Simulation summary

According to HSE06, Sr substituting for Ba (site 3 of 3) in Ba4Nb2O9 (space group P63/m) (1 in 8) has a cell parameter a of 6.045 Å, a lattice parameter c of 16.53 Å, an average nearest-neighbor distance at the 6-coordinate dopant site of 2.540 Å and a change in average atomic volume of -1.046 %.